Calculated properties

Calculations on CrVF5 in C2/c, no. 15 with r2SCAN+U yield a crystallographic density D_x of 3.59 g/cc.
Calculations on Re2Ga in I4/mmm, no. 139 with PBE yield a crystallographic density D_x of 16.75 g/cc, a ΔE vs. competing phases of 59 meV per atom, an E_coh per atom of 6.09 eV atom⁻¹ and an electronic density of states at the Fermi level N(E_F) of 0.47 per eV per atom.